We ran PBEsol+D3 on silicon carbide [P6₃/mmc] (remark: doubtful: it includes the strain energy of another functional's geometry) and found that its ΔE relative to P3m1 is 722.3 meV/atom.